Simulation summary

formula, symmetry, case, method, result
Ni₃Pd(100) surface, Pmmn, film 6.2 angstroms in thickness, PBEsol, work function Φ 5.24 eV
Ti₂WZrC₄(11-20) surface, R-3m, film 7.8 angstroms in thickness, PBEsol, work function Φ 3.88 eV
SiGe, P1, "neutral Si vacancy (site 4 of 5), 30-atom cell", PBEsol, average displacement of first-nearest-neighbor atoms away from the defect site -0.556 Å; maximum change in position of a host atom 1.859 Å
Mg2Zn2S3Se, P3m1, "neutral Se-on-S antisite (next to 3 Mg and 1 Zn), 32-atom cell, from the pure elements", PET-OMAD-S (machine-learned potential), formation enthalpy 0.52 eV